Task: estimate the rev-vdW-DF2 result for CH3CH2CH2CH adsorbed on Al-terminated θ-CuAl2(001).
Answer: nearest surface Al distance from adsorbate C 2.00 Å and intramolecular C–C bond length of the adsorbed species 1.53 Å

Task: estimate the r2SCAN-D4/SMD//B3LYP-D4 with no outer waters result for the aqueous conversion of [Zr(H2NSO3)(OH)3(H2O)3] (capped octahedral, singlet, ligand bound by 1 sulfuryl O) to [Zr(H2NSO3)(OH)3(H2O)2] (octahedral, singlet, ligand bound by 1 sulfuryl O) (balanced by liquid water; ligand, in any protonation state: sulfamate) (remark: not checked against measurements).
Answer: standard Gibbs energy difference (products − reactants) at 25 °C -14.3 kJ/mol

Task: estimate the DD-RSH-CAM result for a nitrogen interstitial defect in tungstenite (WS2) [P6_3/mmc, No. 194] (remark: a lower state may be missing; this method missed its lab check).
Answer: trap level E_t − E_v (0/1-) 0.69 eV and trap depth E_c − E_t (0/1-) 0.93 eV

Q: What does PBE0-D3(BJ) give for the gas-phase reaction SiBr3Cl → SiBr2Cl + Br?
A: The reaction enthalpy at 298 K is 360.5 kJ/mol and the reaction entropy change, ΔS_r, at 298 K and 1 bar is 151 J/(mol K).

Task: estimate the LAK on r2SCAN geometries result for an O atom (neighbours Ga at 1.81 Å (which has 3 O), Zn at 1.97 Å (4 O), Zn at 1.99 Å (4 O); 2.62 Å from the defect) at an O vacancy (charge +1; the missing O was bonded to 2 Ga and 1 Zn; nearest metals Ga at 1.8 Å, Ga at 1.8 Å, Zn at 2.2 Å, Ga at 3.2 Å and In at 3.4 Å) in amorphous InGaZnO4 of low density (5.24 g/cm³) (remark: a learned potential made the glass; this form is never the stable one in HSE06).
Answer: s-projected atomic spin population (PAW sphere) 0.007 electrons and p contribution to the atom's net spin in its projector augmented-wave (PAW) sphere 0.069 electrons

Q: What does r2SCAN+rVV10 give for InBr3 adsorbed on α-cristobalite SiO2(101) with 4.9 single silanols per nm² (coverage 0.61 per nm², intact)?
A: The Q_Bader(adsorbate), net is -0.02 e and the ΔE_vac on adsorption is 0.34 eV.

Task: estimate the DFT (LDA) result for polar orthorhombic (Pca21) HfO2 with Al on 6.25% of the cation sites, Si on 3.12% of the cation sites and compensating vacancies on 1.56% of the O sites (stress-free, one quasi-random Hf29Al2SiO63 cell, single domain, axis 1 the long one and 3 along the polarization as counted from fluorite) (remark: not checked against measurements).
Answer: substrate-clamped piezoelectric response d33,f along c -3.93 pm/V

Q: What does DD-r2SCAN give for silver at the silicon position in β-Si3N4 (total magnetization (μB): 1 for q = -2, 0 for q = -3) (remark: such values missed their lab check)?
A: The Franck–Condon relaxation energy in charge state -2 after a vertical transition from charge state -3 is 0.69 eV, the Huang–Rhys factor S for relaxation in charge state -2 from the geometry of charge state -3 is 13, the ħω_eff, charge state q = -2, along the -2/-3 configuration coordinate is 42 meV, the Franck–Condon relaxation energy in charge state -3 after a vertical transition from charge state -2 is 0.66 eV, the Huang–Rhys factor S for relaxation in charge state -3 from the geometry of charge state -2 is 13 and the ħω_eff, charge state q = -3, along the -2/-3 configuration coordinate is 39 meV.

Q: What does ωB97M-V/SMD//B3LYP-D4 give for the aqueous cleavage of the Si-N bond of Si(OH)3-NHSi(CH3)3 (a cluster model of SiCN) by OH⁻ (3 further explicit waters, etchant at 1 mol/L, associative path) (remark: this method missed its lab check)?
A: The complexation free energy at 25 °C (reactant complex minus separated reactants) is -4.5 kJ/mol, the Gibbs free energy change at 25 °C from the separated reactants to transition state 1 (Si-O bond-forming step) is 42.2 kJ/mol, the Gibbs free energy at 25 °C of adduct intermediate Int1 referenced to the infinitely separated reactants is 23.3 kJ/mol, the relative Gibbs energy of TS2 (hydrogen transfer, 25 °C, separated reactants as zero) is 51.9 kJ/mol, the G(INT2, adduct) − G(separated reactants) at 25 °C is 30.1 kJ/mol and the G(TS3, Si-N breaking + H transfer) − G(separated reactants) at 25 °C is 33.0 kJ/mol.

Task: estimate the r2SCAN+rVV10 result for WF6 on fluorinated bixbyite Y2O3(111) (3.1 bridging F/nm²) (molecularly adsorbed at 0.52 per nm²).
Answer: substrate deformation energy E_def,sub 1.63 eV, adsorbate distortion energy 3.41 eV, adsorbate-surface interaction energy relative to the deformed fragments -7.90 eV and nonlocal dispersion component of E_ads -0.43 eV

Q: What does vdW-DF2 give for Ta(NtBu)(NEt2)3 adsorbed on TiN(111), with a full layer of NH in the places of the next N (molecularly adsorbed at 0.68 per nm²) (remark: not checked against measurements; an idealized termination)?
A: The ΔE_ads (negative means binding) is -0.97 eV.

Task: estimate the r2SCAN+rVV10 result for zinc blende AlN with Ca on 8.33% of the cation sites and V on 4.17% of the cation sites (stress-free, one quasi-random Al42Ca4V2N48 cell).
Answer: average effective coordination number of Al 3.9, average bond length of Al 1.896 Å, average effective coordination number of V 4.0, average bond length of V 1.824 Å, average effective coordination number of Ca 4.0 and average bond length of Ca 2.232 Å

Task: estimate the r2SCAN+rVV10 result for the reaction BH3(g) → BH2* + H* (dissociative adsorption) at two neighbouring rebonded atoms at a step's foot (bare Si and bare Si) on otherwise hydrogen-terminated Si(001) 2x1 surface with rebonded SB-type steps (surface supercell of 4.73 nm²) (remark: this method missed its lab check on barriers; no saddle was found).
Answer: barrier height with respect to the start of the path 0.00 eV

Task: estimate the harmonic transition-state theory on RPBE//rev-vdW-DF2 result for SiBr4* dissociation into SiBr3* and Br* on the Si-terminated C49-TiSi2(021) surface (a < c < b).
Answer: log10 of the backward rate constant in site⁻¹ s⁻¹ at 300 °C and unit coverages 1.6 and log10 γ at 300 °C, γ = reaction probability per gas-surface collision -10.4

Task: estimate the RPBE result for Cl solute atom in the Σ9 (221)/[1-10] symmetric tilt GB of face-centred cubic Rh (one segregated atom for every 0.87 nm² of boundary) (remark: only its sign in r2SCAN was checked against measurements).
Answer: Rice-Wang embrittlement energy per solute atom, signed negative for embrittlers and positive for cohesion enhancers, solute at its lowest-energy site on either fracture surface -3.79 eV

Task: estimate the rev-vdW-DF2 result for the reaction CHNH2* → NH2* + CH* on Ru(0001) (remark: this method missed its lab check).
Answer: E_a from the adsorbed reactant 0.88 eV

Q: What does DFT-r2SCAN give for a Zn atom (bonded to 4 O; 3.84 Å from the defect) at an O vacancy (charge +2; the missing O was bonded to 1 In and 3 Zn; nearest metals In at 2.0 Å, Zn at 2.4 Å, Zn at 2.4 Å, Zn at 2.5 Å and Zn at 3.1 Å) in amorphous In-Ga-Zn oxide (In:Ga:Zn = 1:1:4) (remark: not checked against measurements; a learned potential made the glass; without the cell's charged background, about 0.2 eV higher per unit of positive charge; with the core hole its sign may differ)?
A: The Zn 1s XPS binding energy shift (initial-state approximation) referenced to the mean of all Zn sites in the defect-free film is 0.17 eV and the initial-state Zn 1s core-level binding energy shift relative to the same atom in the defect-free structure is 0.35 eV.

Q: What does transition-state theory on rev-vdW-DF2//r2SCAN+rVV10 give for MoO2Cl2 adsorbed on a full inhibitor layer of butanethiol (bound by BuSH → C4H9S* + ½ H2; 5.4 per nm²) on clean Pt(111) surface (10 Pa gas pressure, 1.67 nm² cell) (remark: not checked against measurements; with estimated vibrations)?
A: The log10 of the fractional coverage of physisorbed or chemisorbed intact molecules in equilibrium with the gas at 400 °C, not counting reactions is -9.6.

Q: What does ωB97M-V//ωB97X-D3(BJ) give for the dissociation of SbCl2I⁻ into SbCl2⁻ and I in the gas phase (remark: not checked against measurements; a ground state's spin is unsure)?
A: The fragmentation energy at 0 K is 2.19 eV.

Task: estimate the rev-vdW-DF2 result for the reaction ring-C6* → chain-C6* on Ru/Si-terminated CsCl-type RuSi(110) (chain-C6: a chain of bare carbon atoms, ring-C6: a ring of bare carbon atoms).
Answer: carbon–carbon distance in the transition structure (bond being broken) 2.17 Å, transition-state imaginary-mode wavenumber with immobile slab atoms, sign dropped 462 cm⁻¹, total net Bader charge of the adsorbed species in the TS geometry -3.38 e and ΔE_ZPE‡ for the forward reaction -0.08 eV

Q: What does vdW-DF2 give for thiophene adsorbed on Co(0001), with a full layer of H in fcc hollows (molecularly adsorbed at 1.19 per nm²) (remark: not checked against measurements; at best metastable, as a reacted form is lower in r2SCAN+rVV10)?
A: The ΔE_ads (negative means binding) is -0.40 eV.

Task: estimate the r2SCAN+rVV10 result for lone Hf atom on a substrate-free pristine 1H-MoS2 single layer (remark: this method missed its lab check).
Answer: transition-state energy relative to the isolated atom, for passage through the sheet -0.31 eV and formation energy of the pass-through transition state, referenced to bulk Hf 6.37 eV

Task: estimate the RPBE-D3//r2SCAN+rVV10 result for acetylacetone (enol) adsorbed on bare monoclinic HfO2(-111) (coverage 0.76 per nm², intact) (remark: at best metastable, as a reacted form is lower in r2SCAN+rVV10).
Answer: ΔE_ads (negative means binding) -1.23 eV

Task: estimate the RPBE result for pseudomorphic Ru on Ta(110) (remark: the same calculation in r2SCAN+rVV10 missed its lab check on wetting).
Answer: energy cost per film atom of growing monolayer 1 from strain-free bulk metal (negative when wetting is favoured) -0.28 eV, formation energy per atom of monolayer 2 relative to the unstrained bulk metal 0.85 eV, formation energy per atom of monolayer 3 relative to the unstrained bulk metal 0.36 eV, areal energy cost of depositing the first monolayer from the bulk metal (negative if favorable) -0.56 J/m2, energy released per atom on forming the first monolayer from free gas-phase atoms (positive if exothermic) 6.25 eV and E_buried − E_overlayer per film atom, for the first monolayer under the top substrate layer 0.08 eV

Task: estimate the ωB97X-D3(BJ) result for gaseous GeMeBr⁺ (doublet, cation of: bromo(methyl)germanium).
Answer: charge on the Ge atom from Hirshfeld population analysis (HPA) 0.68 e, net Hirshfeld charge on the Me ligand 0.19 e, charge on the Br atom from Hirshfeld population analysis (HPA) 0.13 e, Hirshfeld atomic spin population of germanium 0.58, CH3 spin population (Hirshfeld) 0.25 and Hirshfeld atomic spin population of bromine 0.17

Q: What does ωB97M-V//PBE0-D3(BJ) give for the gas-phase reaction Al(C2H5)I2 → AlHI2 + C2H4 (remark: this method missed its lab check)?
A: The reaction enthalpy at 298 K is 132.4 kJ/mol.

Task: estimate the DFT-PBEsol result for substitutional Mn at the Al site of the Σ5 (310)[001] symmetric tilt grain boundary in CsCl-type NiAl (one segregated atom for every 0.78 nm² of boundary) (remark: not checked against measurements).
Answer: Rice-Wang embrittlement energy per solute atom, signed negative for embrittlers and positive for cohesion enhancers, solute at its lowest-energy site on either fracture surface 0.00 eV

Task: estimate the DFT-r2SCAN result for Mg-doped polar orthorhombic HfO2 (Pca2₁) with Mg on 3.12% of cation sites and charge-compensating vacancies on 1.56% of O sites (biaxially strained (-2%) (111) film, single Hf31MgO63 SQS, coherent polarization reversal, O-crossing path through Pbcm (cation planes traversed)) (remark: not checked against measurements).
Answer: polarization switching barrier 158.6 meV per formula unit, energy difference between the reversed and initial states at fixed dopant positions 0.9 meV per formula unit and spontaneous polarization P_s (half the switched charge along c) 66.5 μC cm⁻²

Q: What does r2SCAN ΔSCF on HSE06 geometries give for an In atom (bonded to 5 O at 2.05 to 2.26 Å; 2.8 Å from the defect's centre; 2.4 Å into the amorphous In2O3 from the interface) at an O vacancy with added NH (charge +4; 1.3 Å into the amorphous In2O3 from the interface) in a stack of amorphous HfO2 on an amorphous In2O3 substrate (remark: atoms' shifts narrowly missed their lab check; one small model of the interface; includes a wider rearrangement of the stack; atoms move off their sites; the passivant doesn't stay bonded at the defect)?
A: The In 3d core-level shift with respect to the mean binding energy in the interior of a-In2O3 without the defect is 0.45 eV.

Q: What does DFT-r2SCAN give for an Au atom inserted into amorphous Ta75Si25 (inserted into the largest voids, then relaxed, average over sites) (remark: this method missed its lab check; a learned potential made the glass; single hops understate the barrier to diffusion)?
A: The smallest single-jump activation barrier is 0.81 eV and the E_sol(TS) of the lowest-barrier hop, ref. bulk Au is 2.35 eV.

Q: What does transition-state theory on RPBE//r2SCAN+rVV10 give for the etch step (*Ge)2(*GeH)Si(OH) + H2O(g) → (*Ge)(*GeH)Si(OH)2 + *GeH (H2O breaking the Si-Ge back bond) on H-terminated Si0.5Ge0.5(100)-(2×1) with one H per dimer atom (Si center, neighbors before reaction O (1.66 Å), Ge (2.39 Å), Ge (2.39 Å) and Ge (2.46 Å), scission of the 2.39 Å bond, 1.22 nm² cell) (remark: r2SCAN+rVV10 missed its lab check on barriers; one random arrangement of the alloy)?
A: The log base 10 of the number of barrier crossings per second per open site from the gas at 25 °C and 1 Torr is -21.2, the log base 10 of the number of barrier crossings per second per open site from the gas at 250 °C and 1 Torr is -11.2, the log base 10 of the number of barrier crossings per second per open site from the gas at 600 °C and 1 Torr is -5.8 and the log10 of the elementary-step rate constant in s⁻¹ from the adsorbed state at T = 25 °C is -13.3.

Q: What does PBE0-D3(BJ)/SMD//B3LYP-D4 give for the aqueous cleavage of the Ga-P bond of Ga(OH)2(H2O)-PH2 (a cluster model of GaP) by HBr (3 further explicit waters, etchant at 1 mol/L, its parts already together, a path on which the metal first binds the new group) (remark: this method missed its lab check; includes the metal's uptake of water; the metal may hold too few waters)?
A: The complexation free energy at 25 °C (reactant complex minus separated reactants) is -30.9 kJ/mol, the Gibbs free energy change at 25 °C from the separated reactants to transition state 1 (Ga-Br bond-forming step) is -10.5 kJ/mol, the Gibbs free energy of the first intermediate (bond intact, new non-water ligand on the metal) relative to the separated reactants at 25 °C is -54.1 kJ/mol, the relative Gibbs energy of TS2 (3 H transfers, 25 °C, separated reactants = 0) is 6.6 kJ/mol, the second-intermediate free energy referenced to the free reactants (bond not yet broken, entering group other than water bonded to the metal, 25 °C) is -22.7 kJ/mol and the G_rel of the product complex (25 °C, reference: infinitely separated reactants) is -41.4 kJ/mol.